Calculated properties

With DFT-PBEsol, we obtain for CdZn₃Mg₂Se₆ (space group No. 1) a polycrystalline P-wave velocity of 4.188 km s⁻¹, a polycrystalline transverse sound velocity of 2.051 km s⁻¹ and an elastic Debye temperature θ_D of 236.1 K.
With DFT (LDA), we obtain for Al₂Ag₂Se₃S (space group No. 5) a polycrystalline P-wave velocity of 3.930 km s⁻¹, a polycrystalline transverse sound velocity of 1.906 km s⁻¹ and an elastic Debye temperature θ_D of 226.4 K.
Calculations on WMoTi₂Ge₄Si₄ (space group No. 21) with DFT-HSE06 yield a polycrystalline P-wave velocity of 6.547 km s⁻¹, a polycrystalline transverse sound velocity of 3.974 km s⁻¹ and an elastic Debye temperature θ_D of 536.5 K.
With DFT-PBEsol, we obtain for RuHfTe (space group No. 216) a polycrystalline P-wave velocity of 4.709 km s⁻¹, a polycrystalline transverse sound velocity of 2.424 km s⁻¹ and an elastic Debye temperature θ_D of 296.4 K.
Calculations on Zr8Pt2CuNi (space group I4/mmm) with DFT-PBEsol yield a polycrystalline P-wave velocity of 4.697 km s⁻¹, a polycrystalline transverse sound velocity of 2.304 km s⁻¹ and an elastic Debye temperature θ_D of 288.9 K.
In the lab, SrF2 (Fm-3m) shows a longitudinal speed of sound of 5.435 km/s (fluorite), a transverse speed of sound of 2.844 km/s (fluorite, 300 K, Hill average of single-crystal constants, ultrasonic pulse) and a Debye temperature of 382 K (fluorite, low-temperature limit). Calculations on fluorite-type strontium fluoride (started as Pnma) with DFT-PBEsol yield a polycrystalline P-wave velocity of 5.250 km s⁻¹, a polycrystalline transverse sound velocity of 2.820 km s⁻¹ and an elastic Debye temperature θ_D of 372.1 K.
With DFT-PBEsol, we obtain for Cd₂Zn₂SSe₂Te (space group No. 8) a polycrystalline P-wave velocity of 3.903 km s⁻¹, a polycrystalline transverse sound velocity of 1.939 km s⁻¹ and an elastic Debye temperature θ_D of 220.3 K.
With DFT-PBEsol, we obtain for WZrN (space group No. 74) a polycrystalline P-wave velocity of 5.833 km s⁻¹, a polycrystalline transverse sound velocity of 3.116 km s⁻¹ and an elastic Debye temperature θ_D of 437.6 K.
Calculations on half-Heusler NiTiGe (space group No. 216) with PET-OMAD-S (machine-learned potential) yield a polycrystalline P-wave velocity of 6.173 km s⁻¹, a polycrystalline transverse sound velocity of 3.486 km s⁻¹ and an elastic Debye temperature θ_D of 472.5 K.
Calculations on Hf₃As₄ (space group No. 220) with PET-OMat-S (machine-learned potential) yield a polycrystalline P-wave velocity of 4.271 km s⁻¹, a polycrystalline transverse sound velocity of 2.214 km s⁻¹ and an elastic Debye temperature θ_D of 275.1 K.
Calculations on Ca₃SrGe₄ (space group No. 8) with DFT-PBEsol yield a polycrystalline P-wave velocity of 4.747 km s⁻¹, a polycrystalline transverse sound velocity of 2.862 km s⁻¹ and an elastic Debye temperature θ_D of 322.1 K.
With PET-OMAD-S (machine-learned potential), we obtain for cubic magnesium peroxide a polycrystalline P-wave velocity of 8.600 km s⁻¹, a polycrystalline transverse sound velocity of 5.057 km s⁻¹ and an elastic Debye temperature θ_D of 789.0 K.
With PET-OMat-S (machine-learned potential), we obtain for half-Heusler BiRhTi a polycrystalline P-wave velocity of 4.115 km s⁻¹, a polycrystalline transverse sound velocity of 1.898 km s⁻¹ and an elastic Debye temperature θ_D of 231.9 K.
Calculations on Al₂PtNi₂Ca (space group No. 65) with DFT-HSE06 yield a polycrystalline P-wave velocity of 5.586 km s⁻¹, a polycrystalline transverse sound velocity of 3.260 km s⁻¹ and an elastic Debye temperature θ_D of 429.4 K.
Calculations on RuPd3 (space group Pm-3m) with PET-OMat-S (machine-learned potential) yield a polycrystalline P-wave velocity of 4.887 km s⁻¹, a polycrystalline transverse sound velocity of 2.543 km s⁻¹ and an elastic Debye temperature θ_D of 344.5 K.
With DFT-HSE06, we obtain for Al₃GaN₃P (space group No. 38) a polycrystalline P-wave velocity of 8.754 km s⁻¹, a polycrystalline transverse sound velocity of 4.991 km s⁻¹ and an elastic Debye temperature θ_D of 707.2 K.
With DFT-PBEsol, we obtain for Al₃Ru₂Ti (space group No. 6) a polycrystalline P-wave velocity of 6.255 km s⁻¹, a polycrystalline transverse sound velocity of 3.394 km s⁻¹ and an elastic Debye temperature θ_D of 462.1 K.
With DFT-r2SCAN, we obtain for Nb₃HfTa₄C₄ (space group No. 1) a polycrystalline P-wave velocity of 5.781 km s⁻¹, a polycrystalline transverse sound velocity of 3.178 km s⁻¹ and an elastic Debye temperature θ_D of 435.6 K.
Calculations on IrCo₂V₃ (space group No. 12) with DFT-PBEsol yield a polycrystalline P-wave velocity of 6.050 km s⁻¹, a polycrystalline transverse sound velocity of 2.979 km s⁻¹ and an elastic Debye temperature θ_D of 434.4 K.
With DFT-HSE06, we obtain for AlIn₃SbAs₃ (space group No. 25) a polycrystalline P-wave velocity of 4.351 km s⁻¹, a polycrystalline transverse sound velocity of 2.431 km s⁻¹ and an elastic Debye temperature θ_D of 263.6 K.
Calculations on Cd₄AsP₇ (space group No. 3) with DFT-r2SCAN yield a polycrystalline P-wave velocity of 4.451 km s⁻¹, a polycrystalline transverse sound velocity of 2.487 km s⁻¹ and an elastic Debye temperature θ_D of 290.8 K.
Calculations on IrTaSi (space group No. 216) with PET-OMAD-S (machine-learned potential) yield a polycrystalline P-wave velocity of 4.516 km s⁻¹, a polycrystalline transverse sound velocity of 2.102 km s⁻¹ and an elastic Debye temperature θ_D of 273.4 K.
With DFT-PBEsol, we obtain for Ta₂ZrNbSi₂ (space group No. 42) a polycrystalline P-wave velocity of 5.942 km s⁻¹, a polycrystalline transverse sound velocity of 3.465 km s⁻¹ and an elastic Debye temperature θ_D of 449.5 K.
Calculations on Bi₆Ag₃Pt₂Ni (space group No. 148) with DFT-PBEsol yield a polycrystalline P-wave velocity of 3.138 km s⁻¹, a polycrystalline transverse sound velocity of 1.422 km s⁻¹ and an elastic Debye temperature θ_D of 167.2 K.
With DFT-r2SCAN, we obtain for CdBe₃Te₄ (space group No. 8) a polycrystalline P-wave velocity of 4.170 km s⁻¹, a polycrystalline transverse sound velocity of 2.346 km s⁻¹ and an elastic Debye temperature θ_D of 263.4 K.
With DFT-PBEsol, we obtain for VNb₅N₃ (space group No. 8) a polycrystalline P-wave velocity of 7.512 km s⁻¹, a polycrystalline transverse sound velocity of 4.100 km s⁻¹ and an elastic Debye temperature θ_D of 583.1 K.
Calculations on Zn₃Hf (space group No. 221) with PET-OMat-S (machine-learned potential) yield a polycrystalline P-wave velocity of 3.664 km s⁻¹, a polycrystalline transverse sound velocity of 1.461 km s⁻¹ and an elastic Debye temperature θ_D of 193.4 K.
With DFT-PBEsol, we obtain for InAlCdS₄ (space group No. 82) a polycrystalline P-wave velocity of 3.292 km s⁻¹, a polycrystalline transverse sound velocity of 1.869 km s⁻¹ and an elastic Debye temperature θ_D of 216.0 K.
Calculations on Sn₂La₆ON (space group No. 225) with DFT-PBEsol yield a polycrystalline P-wave velocity of 4.313 km s⁻¹, a polycrystalline transverse sound velocity of 2.437 km s⁻¹ and an elastic Debye temperature θ_D of 275.2 K.
With DFT-PBEsol, we obtain for SrAl2GaGe (space group Imm2) a polycrystalline P-wave velocity of 4.623 km s⁻¹, a polycrystalline transverse sound velocity of 2.495 km s⁻¹ and an elastic Debye temperature θ_D of 298.4 K.
With DFT-PBEsol, we obtain for K3Ag3AsP (space group R3m) a polycrystalline P-wave velocity of 3.188 km s⁻¹, a polycrystalline transverse sound velocity of 1.675 km s⁻¹ and an elastic Debye temperature θ_D of 187.7 K.
Calculations on VTaW₂C₂ (space group No. 8) with DFT-PBEsol yield a polycrystalline P-wave velocity of 5.375 km s⁻¹, a polycrystalline transverse sound velocity of 2.568 km s⁻¹ and an elastic Debye temperature θ_D of 372.7 K.